clean (-111) face of ZrO2 in the monoclinic phase, surface Zr atom (bonded to 6 O, and to Co of the adsorbate; 1.1 Å below the adsorbate-free surface's top heavy atom) beside intact adsorbed CoCp(CO)2, coverage 0.75 per nm²; HSE06 ΔSCF on r²SCAN+rVV10 geometries (remark: its lab check passed, but had no case like this; its calibration, in a metal, may not carry over; less sure, as electrons probably drifted into a level that the hole pulls down; less sure for a transition metal in a compound); binding energy Eb of the zirconium 3d5/2 level with respect to the vacuum level of the surface without adsorbates (calibrated to one measured line): 186.72 eV